DFT results

Q: What does r2SCAN ΔSCF on r2SCAN+rVV10 geometries give for a surface Zn atom (bonded to 4 O; 1.3 Å below the adsorbate-free surface's top heavy atom; one of 3 alike) beside reacted AlEt3 (split into C4H10Al (on O) and C2H5 (on Zn)) on hydroxylated wz-ZnO(0001) (5.6 μ-OH nm⁻²) (coverage 0.92 per nm²) (remark: its lab check passed, but had no case like this; the slab has an unscreened polarization field; the slab's own field lowers the top's lines by roughly 0.2 eV against the substrate's; its calibration, in a metal, may not carry over; other products may be lower)?
A: The core-level Zn 2p3/2 binding energy (from the vacuum level of the adsorbate-free surface, calibrated to one measured line) is 1024.45 eV.